Simulation summary

formula	symmetry	system	functional	remark	result
In<sub>2</sub>GaBNP<sub>3</sub>	P1, No. 1	-	DFT (r2SCAN)	-	reciprocal of the direction-averaged inverse hole effective mass 0.182 m0; isotropic shear modulus μ (Hill approximation) 59.50 GPa; isotropic Young's modulus in the Voigt–Reuss–Hill (VRH) scheme 150.0 GPa; E<sub>mix</sub> (ref. Ga<sub>3</sub>BNP<sub>3</sub> and In<sub>3</sub>BNP<sub>3</sub>, both Cm) -3.761 meV atom⁻¹; Poisson's ratio from the Hill-averaged bulk and shear moduli 0.261; polycrystalline longitudinal sound velocity 6.103 km/s
Pb4SSe3	P21/m	-	r2SCAN+rVV10	doubtful	reciprocal of the direction-averaged inverse hole effective mass 0.129 m0
Ca<sub>8</sub>BiSbTe<sub>4</sub>Br<sub>2</sub>	C222, No. 21	-	DFT (PBEsol)	-	reciprocal of the direction-averaged inverse hole effective mass 0.255 m0; optical transition energy (median) 3.925 eV; E<sub>mix</sub> (ref. Ca<sub>4</sub>BiTe<sub>2</sub>Br and Ca<sub>4</sub>SbTe<sub>2</sub>Br, both Cccm) 0.045 meV atom⁻¹
FrGaS2	C2/c	-	DFT (r2SCAN)	-	reciprocal of the direction-averaged inverse hole effective mass 2.411 m0
ScInS<sub>2</sub> (scandium indium sulfide)	P6<sub>3</sub>/mmc, No. 194	-	rMS-RPBEl	-	reciprocal of the direction-averaged inverse hole effective mass 0.304 m0
Sc<sub>3</sub>InGaN<sub>5</sub> (scandium indium gallium nitride)	Imm2, No. 44	-	DFT (PBEsol)	-	reciprocal of the direction-averaged inverse hole effective mass 0.510 m0
MgZn2SSe2	I-4m2	-	r2SCAN+SOC	-	reciprocal of the direction-averaged inverse hole effective mass 0.401 m0
tellurium trioxide	C2/m, No. 12	isolated sheet, 2 layers	rVV10	doubtful	reciprocal of the direction-averaged inverse hole effective mass 8.374 m0
Te2As2S	R-3m	sheet, 1 layer	MS-PBEl	-	reciprocal of the direction-averaged inverse hole effective mass 0.216 m0
α-cristobalite GeO2	P41212	-	DFT (PBEsol)	-	reciprocal of the direction-averaged inverse hole effective mass 2.705 m0
GaAl<sub>2</sub>B<sub>2</sub>N<sub>5</sub>	Imm2, No. 44	-	DFT (LDA)	doubtful	reciprocal of the direction-averaged inverse hole effective mass 0.687 m0
CaCdOS	Pmm2, No. 25	-	MVS	doubtful	reciprocal of the direction-averaged inverse hole effective mass 0.783 m0
CaZrAs2O8	C2/m	-	DFT (PBEsol)	doubtful	reciprocal of the direction-averaged inverse hole effective mass 2.292 m0
Ti2Pd2GaBi	I-42d	-	optB88-vdW	-	reciprocal of the direction-averaged inverse hole effective mass 1.077 m0
Zr<sub>8</sub>PdPt<sub>7</sub>Sn<sub>2</sub>Ge<sub>2</sub>Si<sub>4</sub>	Cm, No. 8	-	DFT (PBEsol)	-	reciprocal of the direction-averaged inverse hole effective mass 0.475 m0; E<sub>mix</sub> (ref. Zr<sub>4</sub>Pt<sub>4</sub>SnGeSi<sub>2</sub> and Zr<sub>4</sub>Pd<sub>4</sub>SnGeSi<sub>2</sub>, both Pm) 1.697 meV atom⁻¹
MgPb<sub>3</sub>SnS<sub>5</sub> (magnesium lead tin sulfide)	R3m, No. 160	-	DFT (r2SCAN)	-	reciprocal of the direction-averaged inverse hole effective mass 0.190 m0